Computed values

formula, symmetry, system, functional, average Pt 4f7/2 screening shift [eV]
Pt2AuBi2Te2, No. 160, element: Pt, DFT (r2SCAN), 0.62